Simulation summary

SG4 predicts that NbRh (Pmma) has a density of electronic states g(E) within roughly 0.4 eV on either side of the Fermi level of 0.909 states/eV per atom.

DFT (PBEsol) gives manganese substituting for cobalt (site 3 of 3) in IrCo₆Pt (Pmmm) (1 out of 24) a density of electronic states g(E) within roughly 0.4 eV on either side of the Fermi level of 1.351 states/eV per atom, a spin polarization P close to the Fermi level of -26.75 %, a cell spin magnetic moment of 39.88 Bohr magnetons and a largest single-site spin moment (m_max) of 2.173 Bohr magnetons.

HSE06 hybrid DFT gives sulfur substituting for selenium in MnNi₃Se₄ (P4̄3m) (1 out of 16) (remark: doubtful: the average over energy may be far from the value at the Fermi level itself, and can even change the other way) a density of electronic states g(E) within roughly 0.4 eV on either side of the Fermi level of 0.381 states/eV per atom.

TM gives Co₂₅Pb₂ (R3̄m) (dopants far apart) a density of electronic states g(E) within roughly 0.4 eV on either side of the Fermi level of 1.072 states/eV per atom, a spin polarization P close to the Fermi level of -69.70 % and a largest single-site spin moment (m_max) of 1.761 Bohr magnetons.

vdW-DF-cx gives selenium substituting for nickel in NiAl₂O₄ (I4₁/amd) (1 out of 4) a density of electronic states g(E) within roughly 0.4 eV on either side of the Fermi level of 0.306 states/eV per atom, a spin polarization P close to the Fermi level of -71.54 %, a cell spin magnetic moment of 5.717 Bohr magnetons and a largest single-site spin moment (m_max) of 1.586 Bohr magnetons.

r²SCAN-L gives a neutral tantalum interstitial in TiHfTaSe₆ (P3m1) (36 atoms per supercell) a density of electronic states g(E) within roughly 0.4 eV on either side of the Fermi level of 0.444 states/eV per atom.

r2SCAN meta-GGA gives Sc substituting for Ta (site 2 of 3) in TiTa5Al2C4 (P-3m1) (1 in 20) a density of electronic states g(E) within roughly 0.4 eV on either side of the Fermi level of 0.279 states/eV per atom.

r2SCAN meta-GGA predicts that a neutral manganese vacancy in MnO₂ (Pnnm) (24 atoms per supercell) has a density of electronic states g(E) within roughly 0.4 eV on either side of the Fermi level of 0.432 states/eV per atom, a spin polarization P close to the Fermi level of -19.57 %, a cell spin magnetic moment of 4.057 Bohr magnetons and a largest single-site spin moment (m_max) of 2.568 Bohr magnetons.

HSE06 hybrid DFT gives ZrNi₄Ga (F4̄3m) a density of electronic states g(E) within roughly 0.4 eV on either side of the Fermi level of 0.579 states/eV per atom.

optB88-vdW gives HfTiMo₂N₂ (Pm) a density of electronic states g(E) within roughly 0.4 eV on either side of the Fermi level of 0.477 states/eV per atom.

HSE06 hybrid DFT predicts that BaPd₅ (P6/mmm) has a density of electronic states g(E) within roughly 0.4 eV on either side of the Fermi level of 0.629 states/eV per atom.

HSE06 hybrid DFT predicts that platinum substituting for silver in Ba₄Rh₂Ag (I4̄2d) (1 out of 4) has a density of electronic states g(E) within roughly 0.4 eV on either side of the Fermi level of 0.376 states/eV per atom.

rVV10 predicts that a neutral niobium vacancy (13-fold site) in Nb₂Te (P4/nmm) (24 atoms per supercell) has a density of electronic states g(E) within roughly 0.4 eV on either side of the Fermi level of 0.685 states/eV per atom.

HSE06 hybrid DFT gives zinc substituting for molybdenum in γ-MoC (P6̄m2) (1 out of 18) a density of electronic states g(E) within roughly 0.4 eV on either side of the Fermi level of 0.182 states/eV per atom.

r2SCAN meta-GGA gives gallium substituting for silicon in Co₂HfSi₂ (I4/mmm) (1 out of 10) a density of electronic states g(E) within roughly 0.4 eV on either side of the Fermi level of 0.476 states/eV per atom.

DFT (PBEsol) gives Ga substituting for Ge in SnGeSi6 (P3m1) (1 in 4) a density of electronic states g(E) within roughly 0.4 eV on either side of the Fermi level of 0.104 states/eV per atom.

DFT (PBEsol) gives cadmium substituting for iron in cubic perovskite BaFeO₃ (1 out of 7) a density of electronic states g(E) within roughly 0.4 eV on either side of the Fermi level of 0.260 states/eV per atom, a spin polarization P close to the Fermi level of -31.63 % and a cell spin magnetic moment of 21.56 Bohr magnetons.

DFT (PBEsol) gives TiWMn₄ (F4̄3m) a density of electronic states g(E) within roughly 0.4 eV on either side of the Fermi level of 1.420 states/eV per atom.

DFT-LDA predicts that a neutral iron antisite on the platinum site in Fe₃Pt (Pm3̄n) (32 atoms per supercell) has a density of electronic states g(E) within roughly 0.4 eV on either side of the Fermi level of 0.976 states/eV per atom, a spin polarization P close to the Fermi level of -39.91 %, a cell spin magnetic moment of 69.61 Bohr magnetons and a largest single-site spin moment (m_max) of 2.674 Bohr magnetons.

vdW-DF3-opt2 gives MoRu₆Al₅ (Immm) a density of electronic states g(E) within roughly 0.4 eV on either side of the Fermi level of 0.541 states/eV per atom.

DFT (PBEsol) predicts that a neutral Al-on-Zr antisite in Hf2ZrAl (P4/mmm) (32-atom cell) has a density of electronic states g(E) within roughly 0.4 eV on either side of the Fermi level of 0.798 states/eV per atom.

r2SCAN meta-GGA gives SrMgAu₂Ga₂ (C2/m) a density of electronic states g(E) within roughly 0.4 eV on either side of the Fermi level of 0.330 states/eV per atom.

rVV10 predicts that silver substituting for platinum in L1₁-ordered PtCu (1 out of 16) has a density of electronic states g(E) within roughly 0.4 eV on either side of the Fermi level of 0.543 states/eV per atom.

BEEF-vdW predicts that a neutral copper vacancy (site 1 of 2) in AuCu₃ (I4/mmm) (32 atoms per supercell) has a density of electronic states g(E) within roughly 0.4 eV on either side of the Fermi level of 0.298 states/eV per atom.

DFT (PBEsol) gives Rh substituting for V in A15 V3Ge (Pm-3n) (1 in 24) a density of electronic states g(E) within roughly 0.4 eV on either side of the Fermi level of 1.106 states/eV per atom.

rev-vdW-DF2 gives iodine substituting for tellurium (site 1 of 3) in Hf₂TiTe₆ (P3̄m1) (1 out of 24) a density of electronic states g(E) within roughly 0.4 eV on either side of the Fermi level of 0.402 states/eV per atom.

r²SCAN+D3(BJ) gives phosphorus substituting for sulfur (site 1 of 7) in Ta₂Sn₂S₇Se (P3m1) (1 out of 28) a density of electronic states g(E) within roughly 0.4 eV on either side of the Fermi level of 0.325 states/eV per atom.

HSE12 predicts that a neutral titanium antisite on the hafnium site in HfTi₂N₃ (P4/nmm) (48 atoms per supercell) has a density of electronic states g(E) within roughly 0.4 eV on either side of the Fermi level of 0.295 states/eV per atom.

LDA (VWN) gives hexagonal TaB₂ a density of electronic states g(E) within roughly 0.4 eV on either side of the Fermi level of 0.325 states/eV per atom.

r2SCAN meta-GGA predicts that molybdenum substituting for vanadium in VO₂(R) (1 out of 8) has a density of electronic states g(E) within roughly 0.4 eV on either side of the Fermi level of 0.370 states/eV per atom, a spin polarization P close to the Fermi level of 97.07 %, a cell spin magnetic moment of 9 Bohr magnetons and a largest single-site spin moment (m_max) of 1.224 Bohr magnetons.

r2SCAN meta-GGA predicts that Ti3Nb3Pt2 (R32) has a density of electronic states g(E) within roughly 0.4 eV on either side of the Fermi level of 0.683 states/eV per atom.

HSE06 hybrid DFT gives Hf6CN5 (Cmmm) a density of electronic states g(E) within roughly 0.4 eV on either side of the Fermi level of 0.226 states/eV per atom.